Calculated properties

Crystal  Symmetry  Case  Functional  Remark  Result
Na3VP2Cl2  Fmm2  -  DFT-PBE  -  harmonic average of the effective mass of holes over crystal directions 1.172 m_0
TaLaO₄  Cmmm  -  SCAN  -  harmonic average of the effective mass of holes over crystal directions 1.312 m_0
ordered Si₂.₅Ge₀.₅N₄  Pm  (001) biaxial strain, ε = +4.5%  GFN1-xTB (tight binding)  -  harmonic average of the effective mass of holes over crystal directions 1.825 m_0; energy relative to the unstrained structure 44.02 meV/atom; mean biaxial stress (tension positive) 13.02 GPa
PbTlI₃  Cmcm  shear strain of +3% between the [001] and [100] directions  DFT-PBE  -  harmonic average of the effective mass of holes over crystal directions 0.814 m_0; energy relative to the unstrained structure 0.595 meV/atom; σ_shear 0.145 GPa
ordered Cd₀.₇₅Zn₀.₂₅Se  P3m1  (0001) biaxial strain, ε = -2.25%  DFT-PBEsol  -  harmonic average of the effective mass of holes over crystal directions 0.164 m_0; energy relative to the unstrained structure 8.134 meV/atom; mean biaxial stress (tension positive) -2.050 GPa
In4TeSe2S  R3m  -2.25% biaxial strain in the (0001) plane  DFT-r2SCAN  -  harmonic average of the effective mass of holes over crystal directions 0.333 m_0
TiSiO₄  F4̄3m  -  DFT-r2SCAN  doubtful  harmonic average of the effective mass of holes over crystal directions 1.667 m_0
Zn₂YLaCs₂Te₆  C2/m  uniaxial [001] strain of +2%, laterally clamped  DFT-PBE  -  harmonic average of the effective mass of holes over crystal directions 0.430 m_0; energy relative to the unstrained structure 2.289 meV/atom; tension-positive uniaxial stress 0.915 GPa
ordered Hf₀.₇₅Zr₀.₂₅O₂  P4̄m2  (001) biaxial strain, ε = +1.2%  DFT (LDA)  doubtful  harmonic average of the effective mass of holes over crystal directions 1.610 m_0
ScInO₃  P3m1  fixed YScO₃ cell  LAK  -  harmonic average of the effective mass of holes over crystal directions 1.241 m_0
ordered K₀.₂₅Li₀.₇₅H₂N  I4̄  -  vdW-DF-C09  doubtful  harmonic average of the effective mass of holes over crystal directions 5.138 m_0
cubic antiperovskite Na₃OCl  -  fixed Na₃OBr cell  PBE+D3  -  harmonic average of the effective mass of holes over crystal directions 1.766 m_0
ordered InGa₀.₅Al₀.₅O₃  R3  -  DFT-r2SCAN  -  harmonic average of the effective mass of holes over crystal directions 1.944 m_0
SiO₂  Pccn  -  optB88-vdW  doubtful  harmonic average of the effective mass of holes over crystal directions 2.198 m_0
orthorhombic SiS₂  -  under biaxial strain of +2.4% in the (001) plane, other dimensions fixed  r2SCAN+D4  -  harmonic average of the effective mass of holes over crystal directions 1.766 m_0; energy relative to the unstrained structure 1.822 meV/atom; mean biaxial stress (tension positive) 0.442 GPa
RuO₄  P4̄3n  at a pressure of 2 GPa  r2SCAN+rVV10  -  harmonic average of the effective mass of holes over crystal directions 3.221 m_0